Calculated properties

- CdMg₂STe₂ (C222, no. 21): PBEsol calculated smallest direct gap 0.626 eV
- WMo₈ (I4/mmm, no. 139), (100) biaxial strain, ε_∥ = +3.6%, ε_⊥ = 0: HSE06 density of states within about 0.2 eV of the Fermi level 0.440 states/eV per atom, energy relative to the unstrained cell 81.64 meV/atom, mean in-plane stress, positive in tension 21.64 GPa
- IrIn2 (C2/m), +1.5% biaxial strain in the (001) plane: PBEsol volume 20.1 Å³/atom
- InAl₂N₃ (P3m1, no. 156), at 4.5 gigapascals: MS2 calculated smallest direct gap 1.323 eV
- MgZnC₂N₄ (R3̄m, no. 166), 1/1 superlattice: TASK electron effective mass 0.91 m_e
- NbVRh₂Pt₂Zn₂ (C222, no. 21): r²SCAN volume 14.4 Å³/atom
- Zr₂HfNbSe₈ (C2/m, no. 12): vdW-DF formation energy -1.28 eV/atom
- B19 MoPt, +1% strain along [001], no Poisson relaxation: OFR2 density of states within about 0.2 eV of the Fermi level 0.703 states/eV per atom, mean Fermi velocity 3.817 10⁵ m/s, energy relative to the unstrained cell 2.112 meV/atom, uniaxial stress, positive in tension 4.908 GPa
- AlGa₂As₂Sb (P3m1, no. 156): HSE06 calculated smallest direct gap 0.508 eV
- SrMgZn₂F₈ (Cmmm, no. 65): PBEsol calculated band gap 4.72 eV
- NbVAu2 (P4/mmm), +1.5% biaxial strain in the (110) plane, other dimensions held: PBEsol+DMFT largest lasting moment of a d shell in the paramagnet 0.977 μB, largest instantaneous moment of a d shell 2.160 μB, mass enhancement of the quasiparticles 1.621
- rubidium hydrosulfide (R3m, no. 160), at 3 gigapascals: r²SCAN (remark: without LO-TO splitting) highest zone-center phonon 2690 cm-1
- CN2OS2 (P212121), at 1 GPa: r2SCAN+D3(BJ) longest distance from O to its first shell of neighbours 1.466 Å, change in volume -7.163 %
- AuZnAl₄ (I4₁/amd, no. 141): PBEsol elastic constant C33 140.1 GPa, elastic constant C44 67.94 GPa, Poisson's ratio (Hill average) 0.268, longitudinal speed of sound in a polycrystal 5.328 km/s, transverse speed of sound in a polycrystal 2.998 km/s, elastic Debye temperature 382.1 K
- Cu2CdSnSTe3 (Cm), at 2 GPa: PBEsol calculated band gap 0.00 eV
- NaBiHf₂O₆ (Imm2, no. 44), -2% strain applied along the [001] axis: HISS+SOC calculated smallest direct gap 4.601 eV, energy relative to the unstrained cell 3.061 meV/atom, uniaxial stress, positive in tension -3.642 GPa